Task: estimate the MACE-MPA-0 (machine-learned potential) result for Ag substituting for Au in Pt3Au2 [P-3m1] (1 in 14).
Answer: substitution energy -0.25 eV

Q: What does r²SCAN+SOC give for Al incorporated on the Ge sublattice (next to 8 Pd and 1 Zr) in ZrPd3Ge2 [Pmc2_1] (1-in-8 replacement) (remark: doubtful: it includes the strain energy of another functional's geometry)?
A: The substitution energy is -0.62 eV.

Q: What does DFT-LDA give for Bi incorporated on the Te sublattice (site 1 of 2) in ordered InTe0.5Se0.25S0.25 [R3m] (1-in-8 replacement) (remark: doubtful: it includes the strain energy of another functional's geometry)?
A: The substitution energy is 1.32 eV.

Q: What does GAM give for Hf incorporated on the Y sublattice in Y3Ni6Al2 [Im-3m] (1-in-12 replacement) (remark: doubtful: it includes the strain energy of another functional's geometry)?
A: The substitution energy is -0.18 eV.

Q: What does r²SCAN+D3(BJ) give for C incorporated on the Ge sublattice (6-fold site) in titanite-type CaGe2O5 [C2/c] (1-in-8 replacement)?
A: The substitution energy is 4.98 eV.

Q: What does DFT (PBEsol) give for Pt incorporated on the Rh sublattice (site 3 of 3) in LaRh3 [C2/m] (1-in-27 replacement)?
A: The substitution energy is -0.76 eV.

Task: estimate the DFT (PBEsol) result for Sb substituting for Cr in Nb6MoCr [I4/mmm] (1 in 4).
Answer: substitution energy -0.31 eV

Task: estimate the DFT (PBEsol) result for Cd incorporated on the In sublattice in Ag4InBi [F-43m] (1-in-4 replacement) (remark: doubtful).
Answer: substitution energy 0.25 eV

Q: What does MACE-MPA-0 (machine-learned potential) give for Cu incorporated on the Zn sublattice in RbNaZnS2 [C2/c] (1-in-6 replacement)?
A: The substitution energy is 1.37 eV.

Task: estimate the r2SCAN meta-GGA result for Se substituting for Br in Cs2CuBrCl6 [I4/mmm] (1 in 4).
Answer: substitution energy -0.37 eV

Q: What does DFT-LDA give for Se incorporated on the N sublattice (site 1 of 5) in Ga8N5P3 [P3m1] (1-in-15 replacement) (remark: doubtful: it includes the strain energy of another functional's geometry)?
A: The substitution energy is 1.11 eV.

Q: What does HSE06 hybrid DFT give for Sr incorporated on the Cd sublattice in chalcopyrite cadmium silicon arsenide [I-42d] (1-in-8 replacement)?
A: The substitution energy is -0.53 eV.